Calculated properties

When a neutral Na-on-As antisite in NaMnAs (P4/nmm) (24-atom cell, from the pure elements) is calculated with PBE (remark: doubtful: it includes the strain energy of another functional's geometry), the ΔE_f is 4.05 eV.

When a neutral vacancy on the Cu sublattice (V_Cu) in cubic Laves phase Cu2Mg (supercell size: 24 atoms, chemical potential limit: Cu-rich) is calculated with vdW-DF2 (remark: doubtful: it includes the strain energy of another functional's geometry), the ΔE_f is 0.68 eV.

When the neutral vacancy (V_Ge) in Ge (Ia-3) (vs. pure elements, 32 atoms/cell) is calculated with Tersoff (force field), the ΔE_f is 1.89 eV. When Ge (Fd-3m) is measured, the vacancy formation energy is 2.01 eV.

We ran PET-OMAD-S (machine-learned potential) on a neutral vacancy on the In sublattice (V_In) (next to 1 As and 3 Sb) in In3AsSb2 (P3m1) (vs. pure elements, 24 atoms/cell) and found that its ΔE_f is 2.37 eV.

We ran SevenNet-0 (machine-learned potential) on a neutral Ga-on-S antisite in beta-GaS (P63/mmc) (32-atom cell, S-rich) (remark: doubtful: it includes the strain energy of another functional's geometry) and found that its ΔE_f is 3.45 eV.

We ran r2SCAN on a neutral Ta-on-Nb antisite (Ta_Nb) in ordered TiTa0.5Nb0.5C2 (R3m) (vs. pure elements, 32 atoms/cell) and found that its ΔE_f is -0.11 eV.

We ran PBEsol on a neutral In-on-Co antisite (In_Co) in In2Co3S2 (R-3m) (vs. pure elements, 28 atoms/cell) and found that its ΔE_f is 1.73 eV.

When a neutral In-on-Ga antisite (In_Ga) in CuPt-ordered In0.5Ga0.5As (R3m) (vs. pure elements, 28 atoms/cell) is calculated with SevenNet-0+D3(BJ) (machine-learned potential), the ΔE_f is 0.21 eV.

When a neutral H interstitial in RuBr3 (P63/mcm) (24-atom cell, Ru-rich) is calculated with PBE+D3(BJ), the ΔE_f is 0.51 eV.

We ran MS2 on a neutral vacancy on the Mg sublattice (V_Mg) (site 2 of 2) in FeMg3B8 (Cmmm) (vs. pure elements, 24 atoms/cell) (remark: doubtful: it includes the strain energy of another functional's geometry) and found that its ΔE_f is 2.27 eV.

We ran PET-MAD-S 1.6 (machine-learned potential) on neutral H in an interstitial position (H_i) in WTaN2 (Pmm2) (vs. pure elements, 32 atoms/cell) and found that its ΔE_f is 1.23 eV.

When a neutral W-on-Mo antisite (W_Mo) (site 1 of 2) in ordered Mo0.75W0.25S2 (Imm2) (vs. pure elements, 24 atoms/cell) is calculated with LDA (remark: doubtful: it includes the strain energy of another functional's geometry), the ΔE_f is 0.22 eV.

We ran MACE-MPA-0 (machine-learned potential) on the neutral C self-interstitial (C_i) in Hf2CO (R-3m) (vs. pure elements, 28 atoms/cell) and found that its ΔE_f is 0.58 eV.

We ran PBE on a neutral Al vacancy in In2GaAlN4 (Cm) (32-atom cell, from the pure elements) and found that its ΔE_f is 8.34 eV.

We ran PBE on a neutral Ag interstitial in hcp Ag (P63/mmc) (under -0.75% of biaxial strain in the (0001) plane, 36-atom cell, from the pure elements) (remark: doubtful) and found that its ΔE_f is 3.54 eV.

When a neutral vacancy on the Ge sublattice (V_Ge) (site 5 of 6) in Ge6S2SeTe3 (P1) (vs. pure elements, 24 atoms/cell) is calculated with AM05 (remark: doubtful: it includes the strain energy of another functional's geometry), the ΔE_f is 0.49 eV.